compound, space group, case, expt., theory, remark, result
2H-MoTe2, #194, -, "a = 3.522 Å (2H (α)), density 7.7 g/cm³", rev-vdW-DF2, -, unit-cell edge length a 3.544 Å; cell parameter along the c axis 14.15 Å; mass per unit volume 7.579 g/cm3; mean nearest-neighbor separation 2.733 Å; mean interlayer spacing ⟨d⟩ 7.075 Å
Al1 Rh1 Ru1, #107, "V_Ru^0, 27-atom supercell", -, SCAN, -, electronic density of states near the Fermi level (within about 0.4 eV) 1.032 states/eV per atom
Cr1 Fe2, #69, "(001)-oriented surface, 11.8 Å thick layer", -, DFT (PBEsol), not the ground state, γ_surf 2.9 J/m2
Ag1 Au1, #166, "(11-20)-oriented surface, 4.4 Å thick layer", -, DFT (PBE), -, γ_surf 0.9 J/m2
B20 MnSi, -, "(001)-oriented surface, 6.7 Å thick layer", -, BLYP, -, work function φ 3.8 eV
Ni2 S2 Tl1, #139, "(101)-oriented surface, 7.1 Å thick layer", -, DFT (PBEsol), -, γ_surf 0.5 J/m2
Ni1 Pd1 Si1, #189, "(10-10)-oriented surface, 10.7 Å thick layer", -, DFT (PBEsol), -, work function φ 4.7 eV
Cs3Rb3Cl3IBr2, Cmm2, -, -, PET-OMAD-S (machine-learned potential), -, volume per atom 35 Å³ per atom
Hf1 O4 Zr1, #4, "Hf_i^0, 24-atom supercell", -, DFT (PBE), -, max. displacement of host atoms 0.284 Å
Mo1 S4 Se4 W3, #25, "Cl_Se (site 1 of 2), 1-in-8 replacement", -, rev-vdW-DF2, -, unit-cell edge length a 3.216 Å; b 12.66 Å; cell parameter along the c axis 5.570 Å; average bond length at the dopant site (3 nearest neighbors) 2.485 Å; atomic volume change ΔΩ/Ω_0 -1.639 %
15R-ZnS, -, "(11-20)-oriented surface, 7.6 Å thick layer", -, DFT (PBEsol), -, mean nearest-neighbor separation 2.262 Å; vertical distance between the film's topmost and bottommost nuclei 6.038 Å; closest atom–atom distance 2.237 Å
Ge1 O4 Sn1, #65, "(010)-oriented surface, 13.1 Å thick layer", -, DFT (PBEsol), -, calculated E_g^dir 1.020 eV